Computed values

- LiBi2Te4 (No. 166): RPBE (remark: on (0001)) DFT-RPBE potential of zero charge (pzc) 0.56 V, RPBE electric double-layer capacitance 13.7 μF/cm²